First-principles data

- LaNbO6PbZn [R3]: WC (remark: doubtful: it includes the strain energy of another functional's geometry) ΔEf -2.45 eV per atom
- AuBa2Rh [R3m]: HSE (remark: doubtful: it includes the strain energy of another functional's geometry) ΔEf -0.43 eV per atom
- perovskite cesium cadmium fluoride: GGA-PBEsol ΔEf -2.46 eV per atom
- Ag3Nb5 [C2/m]: r²SCAN ΔEf 0.33 eV per atom
- CaO5Te2 [C2/c]: MACE-MPA-0+D3(BJ) (machine-learned potential) ΔEf -1.86 eV per atom
- lead diselenide (PbSe2) [Fm-3m]: HSE (remark: doubtful: it includes the strain energy of another functional's geometry) ΔEf 0.26 eV per atom
- Hf2SSe7W2 [P3m1]: PET-OMat-S (machine-learned potential) (remark: doubtful: it includes the strain energy of another functional's geometry) ΔEf -0.77 eV per atom
- MnPd7 [I4/mmm]: MACE-MPA-0 (machine-learned potential) ΔEf -0.15 eV per atom
- S6Sn2Ti [R-3]: PET-OMAD-S (machine-learned potential) (remark: doubtful: it includes the strain energy of another functional's geometry) ΔEf -0.68 eV per atom
- AuSnZr [P63mc]: r²SCAN ΔEf -0.49 eV per atom
- Ru2Ta3W3 [Immm]: HSE ΔEf -0.05 eV per atom
- MnGeN2 [P63/mmc]: GGA-PBEsol ΔEf -0.02 eV per atom